We ran scalar-relativistic r²SCAN on an isolated system of one neutral vanadium atom and one neutral chromium atom (different orbitals for different spins, lowest state found) and found that its number of spin-up minus spin-down electrons with the atoms 0.25 Å apart is 1, its number of spin-up minus spin-down electrons with the atoms 0.3 Å apart is 1, its number of spin-up minus spin-down electrons with the atoms 0.35 Å apart is 3, its number of spin-up minus spin-down electrons with the atoms 0.4 Å apart is 3, its number of spin-up minus spin-down electrons with the atoms 0.45 Å apart is 3 and its number of spin-up minus spin-down electrons with the atoms 0.5 Å apart is 3.
We ran scalar-relativistic ωB97M-V on an isolated pair of neutral Sc and Cs atoms (lowest electronic state found, spin-unrestricted) (remark: unlike r2SCAN's) and found that its number of spin-up minus spin-down electrons with the atoms 0.35 Å apart is 4 and its number of spin-up minus spin-down electrons with the atoms 1 Å apart is 2.
We ran scalar-relativistic r²SCAN on an isolated system of one neutral indium atom and one neutral platinum atom (different orbitals for different spins, lowest state found) and found that its number of spin-up minus spin-down electrons with the atoms 1.8 Å apart is 1, its number of spin-up minus spin-down electrons with the atoms 2 Å apart is 1 and its number of spin-up minus spin-down electrons with the atoms 2.2 Å apart is 1.
When an isolated pair of neutral Mo and Au atoms (lowest electronic state found, spin-unrestricted) is calculated with scalar-relativistic r²SCAN, the number of spin-up minus spin-down electrons with the atoms 2.4 Å apart is 5.